Calculated properties

HSE06 run on RuInO4 [P2/c], (010) face, 11.4 Å thick film (remark: not the ground state) finished: IP = 6.66 eV
MS-PBEl run on SrBeSbH [P3m1], (11-20) face, 16.8 Å thick film finished: IP = 4.18 eV
LDA run on BaMg4GeSi2 [P4/mmm], neutral Mg-on-Si antisite, 32-atom cell, from the pure elements finished: defect formation enthalpy ΔHf = 1.59 eV
HSE06 run on Cr2InS4 [I41/amd], Sn substituting for Cr, 1 in 8 finished: net spin magnetic moment per cell = 22.38 μB, largest local magnetic moment (spin contribution) = 3.258 μB
BEEF-vdW run on Ni2Al5, (001) film, about 10 Å thick, with In for the outermost Al (remark: doubtful) finished: density of states N(E) averaged over approximately EF ± 0.2 eV = 0.385 states/eV per atom
PET-OMat-S (machine-learned potential) run on In8Al2AsPSb8 [C222] finished: cell volume per atom = 33.4 Å³ per atom
LDA run on W3CoB3 [Cmcm], molybdenum substituting for tungsten (Mo_W) (15-fold site), 1-in-18 replacement finished: density of states N(E) averaged over approximately EF ± 0.4 eV = 0.433 states/eV per atom
PBEsol run on Cs2ThCl6 [Fm-3m], (111) surface, 12.3 Å film finished: surface energy per unit area = 0.04 J m⁻²
PET-MAD-S 1.6 (machine-learned potential) run on Ba4MgIn [P4/mmm] finished: B0 = 13 GPa
PBEsol+DMFT run on NiSeS [P2_13] finished: largest screened d-shell local moment in the paramagnetic phase = 0.325 μB, highest instantaneous on-site magnetic moment of the d electrons = 1.105 μB, QP mass enhancement = 1.591
MACE-MPA-0 (machine-learned potential) run on ScNi8P2 [C2/m] finished: B0 = 177 GPa
HSE06 run on SrNiSiN [P4/nmm], carbon substituting for nitrogen (C_N), 1-in-8 replacement finished: substitution energy = 3.03 eV
r²SCAN-L run on L21 Co2FeSi, lead substituting for iron (Pb_Fe), 1-in-8 replacement finished: density of states N(E) averaged over approximately EF ± 0.4 eV = 0.862 states/eV per atom, net spin magnetic moment per cell = 42.09 μB, largest local magnetic moment (spin contribution) = 2.926 μB
BLYP run on Mg7TiH16 [Fm-3m], neutral magnesium-site vacancy (V_Mg) (site 2 of 2), calculated in a cell of 24 atoms finished: density of states N(E) averaged over approximately EF ± 0.4 eV = 0.163 states/eV per atom, net spin magnetic moment per cell = 0.699 μB, largest local magnetic moment (spin contribution) = 0.541 μB
PBEsol run on Sr2YSbO6 [R-3], (11-20) surface, 5.9 Å film finished: IP = 5.52 eV
r2SCAN run on Y5RuIr4 [P4/mmm] finished: cell volume per atom = 19.8 Å³ per atom
HISS run on HfPd6Al [P4/mmm], zirconium substituting for hafnium (Zr_Hf), 1-in-4 replacement finished: density of states N(E) averaged over approximately EF ± 0.4 eV = 0.183 states/eV per atom
r2SCAN run on ordered Cd0.2Hg0.6Zn0.2Se [Imm2], arsenic substituting for selenium (As_Se) (site 4 of 5), 1-in-15 replacement finished: substitution energy = 1.70 eV
MACE-MPA-0 (machine-learned potential) run on GdY3C8 [Immm] finished: cell volume per atom = 14.1 Å³ per atom
PBEsol run on ordered ZnSn0.5Ge0.5O3 [R3] finished: density = 6.670 g/cm³, average nearest-neighbor distance = 1.946 Å, a = 5.154 Å, c lattice constant = 13.57 Å, mean bond length at the Sn site for 6-fold coordination = 2.075 Å, mean bond length at the Ge site for 6-fold coordination = 1.924 Å
HSE06 run on L12 AgCu3 [Pm-3m], (111) face, 8.6 Å thick film finished: density of states N(E) averaged over approximately EF ± 0.2 eV = 0.130 states/eV per atom
PBEsol run on ordered NaNbSe1.5S0.5 [P3m1], (11-20) face, 5.2 Å thick film finished: surface energy per unit area = 1.04 J m⁻²
MACE-MPA-0 (machine-learned potential) run on MnCu4S5 [I-4], (100) face, 16.2 Å thick film finished: surface energy per unit area = 0.39 J m⁻²
HSEsol run on In2GaPSb2 [P3m1], (11-20) surface, 6.5 Å film finished: electron affinity χ = 4.40 eV
SG4 run on Zr2CuAs4 [P-4m2], neutral zirconium on the copper site (Zr_Cu), 28 atoms per supercell, pure elements as reference (remark: doubtful: it includes the strain energy of another functional's geometry) finished: defect formation enthalpy ΔHf = 0.36 eV
r2SCAN run on Ta [Im-3m], (001) face, 4.9 Å thick film finished: average nearest-neighbor distance = 2.738 Å, distance between the top and bottom atomic planes of the slab = 2.854 Å, closest atom–atom distance = 2.738 Å
PBEsol run on SrCuGaSi2 [I-4m2], (100) face, 8.5 Å thick film finished: density of states N(E) averaged over approximately EF ± 0.2 eV = 0.467 states/eV per atom
HSE06 run on Ba3Ga2 [P4/mbm], neutral interstitial gallium (Ga_i), calculated in a cell of 30 atoms finished: density of states N(E) averaged over approximately EF ± 0.4 eV = 0.854 states/eV per atom
r²SCAN+D3(BJ) run on Bi3InSe6 [Cm] finished: a = 7.084 Å, b = 4.097 Å, c lattice constant = 19.49 Å
r2SCAN run on CuGeAsSe [R3m], (11-20) face, 3.9 Å thick film finished: IP = 5.33 eV
r2SCAN run on CaIrSn [P4/nmm], (100) face, 6.6 Å thick film (remark: doubtful) finished: density of states N(E) averaged over approximately EF ± 0.2 eV = 0.500 states/eV per atom
MACE-MPA-0 (machine-learned potential) run on PdPt2Sb2 [R-3m] finished: C44 = 36.97 GPa, isotropic Poisson ratio (VRH) = 0.432, aggregate compressional wave velocity VP = 3.349 km s⁻¹, polycrystalline transverse sound velocity = 1.161 km s⁻¹, elastic-constant Debye temperature TD = 144.1 K